trigonal CsInBiH (P3m1, #156) was studied in r2SCAN (remark: without LO-TO splitting), where its highest phonon wavenumber at q = 0 (without LO–TO splitting) equals 1411 cm⁻¹.
Within LDA, orthorhombic Na2PbI4 (Cmmm, #65) (remark: doubtful: it includes the strain energy of another functional's geometry) is found to have a formation energy per atom of -1.3 eV atom⁻¹.
Within PBEsol, triclinic Mg4Cd2TeSe5 (P1, #1) is found to have a formation energy per atom of -0.9 eV atom⁻¹.
Within r2SCAN, monoclinic Rb2NaInBr4 (P2/m, #10) is found to have a volume per atom of 36 Å³ per atom.
cubic Sr3GaO (Pm-3m, #221) was studied in SevenNet-l3i5 (machine-learned potential), where its G_Hill equals 20.27 GPa, its modulus of elasticity (Hill average) equals 50.83 GPa, its elastic modulus C11 equals 63.18 GPa, its elastic modulus C12 equals 20.00 GPa, its elastic modulus C44 equals 19.44 GPa and its Poisson's ratio (Voigt–Reuss–Hill average) equals 0.254.
tetragonal LaAu5 (P4/mmm, #123) was studied in r2SCAN-L, where its formation energy per atom equals -0.4 eV atom⁻¹.
orthorhombic AuAs (Cmcm, #63) was studied in r2SCAN, where its DOS within ~0.2 eV of EF equals 0.338 states/eV per atom and its average vF equals 6.766 10⁵ m/s.
orthorhombic MgCd2Zn2S5 (Imm2, #44) (+1% (001) biaxial strain) was studied in TM, where its theoretical VBM–CBM gap equals 1.8 eV.